Computed values

[PBEsol] SnPtO4, Ge_Sn in a sheet, 25% Ge substitution: valence band maximum below the vacuum level = 7.36 eV
[r2SCAN] Ba4PbAt4 (C2/m), (110) surface, 9.6 Å film: valence band maximum below the vacuum level = 3.02 eV
[PBEsol] monoclinic Ti2Te3 (C2/m), (010)-oriented surface, 7.5-Å-thick slab: valence band maximum below the vacuum level = 4.37 eV
[HSE06] Cu2SiTe3 (Cc), (010) surface, 12.5 Å film: valence band maximum below the vacuum level = 5.42 eV
[LDA] ZrP2O7 (Pnnm), (001) surface, 5.4 Å film: valence band maximum below the vacuum level = 8.80 eV
[HISS] monoclinic SrMoO4 (P21/c), (001)-oriented surface, 10.5-Å-thick slab: valence band maximum below the vacuum level = 9.06 eV
[r2SCAN] orthorhombic SrZnO2 (Pnma), (010)-oriented surface, 5.0-Å-thick slab: valence band maximum below the vacuum level = 4.10 eV
[r2SCAN+rVV10] FeBi2F8 (C2/m), (010) surface, 3.7 Å film: valence band maximum below the vacuum level = 4.49 eV
[WC] monoclinic ordered Hg0.5Zn0.5S0.75Se0.25 (Cm), (010)-oriented surface, 8.0-Å-thick slab: valence band maximum below the vacuum level = 5.72 eV
[LDA] BaSrMgAs2 (Cmc21), (110) surface, 13.1 Å film: valence band maximum below the vacuum level = 3.09 eV
[BEEF-vdW] monoclinic HfSn2S4Se2 (C2/m), ultrathin sheet, 2 layers thick: valence band maximum below the vacuum level = 6.36 eV
[PBEsol] trigonal BaFeTeO6 (P312), (11-20)-oriented surface, 5.1-Å-thick slab: valence band maximum below the vacuum level = 6.42 eV
[GAM] monoclinic Ta2Se3 (P21/m), (110)-oriented surface, 8.9-Å-thick slab: valence band maximum below the vacuum level = 3.60 eV
[PBEsol] NiAs-type BaO, (10-10)-oriented surface, 16.2-Å-thick slab: valence band maximum below the vacuum level = 1.85 eV; vs observed: BaO (Fm-3m): ionisation energy 5 eV (photoemission threshold)
[HSE06] rhombohedral ordered In0.2Ga0.2Al0.6Sb (R3m), (11-20)-oriented surface, 4.4-Å-thick slab: valence band maximum below the vacuum level = 5.40 eV
[LDA] InGa2BAs4 (Cm), (010) surface, 9.8 Å film: valence band maximum below the vacuum level = 5.07 eV
[r2SCAN] tetragonal ordered Rb0.5Li0.5Cl (P4/nmm), (100)-oriented surface, 7.1-Å-thick slab: valence band maximum below the vacuum level = 6.58 eV
[r2SCAN] tetragonal CsCuBr3 (I4/mmm), (100)-oriented surface, 14.6-Å-thick slab: valence band maximum below the vacuum level = 6.27 eV
[HISS+SOC] ordered Mg2Si0.25Sn0.75, (111) thin film, ≈12 Å thick, Mg → Hg substitution at the outermost Mg sites: valence band maximum below the vacuum level = 4.14 eV
[LDA] trigonal Sr2CN2F2 (P-3m1), (10-11)-oriented surface, 9.6-Å-thick slab: valence band maximum below the vacuum level = 4.99 eV
[HSE06] Al2Si2O7, (010) thin film, film thickness ~12 Å, plane indexed on the ordered lattice: valence band maximum below the vacuum level = 8.77 eV
[rVV10] monoclinic ordered MoSe1.5Te0.5 (Pm), ultrathin sheet, 1-layer slab (remark: doubtful): valence band maximum below the vacuum level = 5.25 eV
[r2SCAN+D3(BJ)] trigonal Li2H6PtO6 (P-3), ultrathin sheet, 1-layer slab: valence band maximum below the vacuum level = 5.10 eV
[PBEsol] rhombohedral Pb3CdS2Se2 (R-3m), (11-20)-oriented surface, 10.4-Å-thick slab: valence band maximum below the vacuum level = 4.71 eV
[HSE12] orthorhombic ordered InSe0.5S0.5 (Pmn21), (110)-oriented surface, 7.6-Å-thick slab: valence band maximum below the vacuum level = 6.17 eV
[r2SCAN] rhombohedral K4CdBi2 (R-3m), (11-20)-oriented surface, 15.2-Å-thick slab: valence band maximum below the vacuum level = 3.12 eV
[TM] rhombohedral HgSbAs (R3m), (11-20)-oriented surface, 5.8-Å-thick slab: valence band maximum below the vacuum level = 4.48 eV
[PBEsol] monoclinic CaMnF6 (C2/m), (010)-oriented surface, 5.7-Å-thick slab: valence band maximum below the vacuum level = 7.60 eV
[optB86b-vdW] AgInSe2 (Pna21), (010) surface, 4.3 Å film: valence band maximum below the vacuum level = 5.68 eV
[HSE06] tetragonal YAgS2 (P-421m), (001)-oriented surface, 16.3-Å-thick slab: valence band maximum below the vacuum level = 5.75 eV
[GAM] monoclinic RbLiZnO2 (C2/m), (110)-oriented surface, 12.7-Å-thick slab: valence band maximum below the vacuum level = 3.28 eV
[LDA] triclinic RbBi2Br7 (P-1), (100)-oriented surface, 14.7-Å-thick slab: valence band maximum below the vacuum level = 6.63 eV